Simulation summary

## YPt$_{2}$(100) on a ZnGa$_{2}$Te$_{4}$(100) substrate
r²SCAN+rVV10 results
remark: this method failed a lab check: work of separation
work of separation: 1.86 J/m²

## P21/c La2SiO5(100) on P42/nmc HfO2(001)
r²SCAN+rVV10 results
work of separation: 1.36 J/m²
shortest distance across: 2.09 Å
interface dipole: -1.87 eV

## YPd$_{3}$(100) on a SrH$_{2}$(011) substrate
r²SCAN+rVV10 results
remark: this method failed a lab check: work of separation
work of separation: 1.97 J/m²

## trigonal La$_{2}$O$_{3}$(0001) on a hexagonal ZnS(0001)A [4H polytype] substrate
r²SCAN+rVV10 results
work of separation: 0.94 J/m²
shortest distance across: 1.99 Å
interface dipole: -1.52 eV

## R-3m CdCN2(11-20) on I41/amd YVO4(100)
r²SCAN+rVV10 results
work of separation: 0.63 J/m²
shortest distance across: 2.16 Å
interface dipole: -0.92 eV

## BaI$_{2}$(101) on a cubic CdS(110) substrate
r²SCAN+rVV10 results
work of separation: 0.42 J/m²
shortest distance across: 2.93 Å
interface dipole: -0.70 eV

## Mn$_{2}$Au(001) on a MgTa$_{2}$O$_{6}$(100) substrate
r²SCAN+rVV10 results
remark: this method failed a lab check: work of separation
work of separation: 1.04 J/m²

## WN(0001) on a Ti$_{6}$O(0001) substrate
r²SCAN+rVV10 results
work of separation: 6.77 J/m²
shortest distance across: 2.17 Å
contact potential: 2.26 eV

## InGaP$_{2}$(100) [zincblende (110)] on a Mg$_{2}$Ge(111) substrate
r²SCAN+rVV10 results
work of separation: 0.92 J/m²
shortest distance across: 2.46 Å
interface dipole: 1.49 eV

## Ag$_{2}$SiS$_{3}$(001) on a Li$_{3}$Sb(100) substrate
r²SCAN+rVV10 results
work of separation: 1.57 J/m²
shortest distance across: 2.50 Å
interface dipole: 1.20 eV

## Li$_{2}$CN$_{2}$(100) on a SrGeTeO$_{6}$(11$\bar{2}$2) substrate
r²SCAN+rVV10 results
work of separation: 0.96 J/m²
shortest distance across: 1.83 Å
interface dipole: -0.04 eV

## NbAs$_{2}$(001) on an AlTaO$_{4}$(010) substrate
r²SCAN+rVV10 results
remark: this method failed a lab check: work of separation
work of separation: 1.65 J/m²

## Ru$_{7}$B$_{3}$(0001) on a NaTmS$_{2}$(0001) substrate
r²SCAN+rVV10 results
remark: this method failed a lab check: work of separation
work of separation: 1.38 J/m²

## SrPd$_{2}$(110) on a CaP(10$\bar{1}$0) substrate
r²SCAN+rVV10 results
remark: this method failed a lab check: work of separation
work of separation: 2.60 J/m²

## Pm-3m YAg(110) on Cm InGa3N4(010) [wurtzite (11-20)]
r²SCAN+rVV10 results
remark: this method failed a lab check: work of separation
work of separation: 2.45 J/m²

## GeSe(100) on a hexagonal CdSe(11$\bar{2}$0) substrate
r²SCAN+rVV10 results
work of separation: 0.25 J/m²
shortest distance across: 3.15 Å
interface dipole: -0.11 eV